First-principles data

When a loss peak (mostly the antisymmetric deformation of CH3 bonded to Si) in the infrared difference spectrum (after less before, reacting groups only, field normal to the surface, 20 cm-1 line width) of the step O-SiMe3* + SiCl4 → O-SiCl3* + SiMe3Cl (earlier: SiMe3(NMe2) binds at O-H and loses NMe2 as HNMe2) on SiO$_2$(101) (α-cristobalite, 4.9 single silanols/nm²) (1.6 nm² surface cell) is calculated with r2SCAN+rVV10 (remark: not checked against measurements; the product may have lower forms), the IR int. loss (normalized per cell, height-matched single line) is 7.2 km/mol.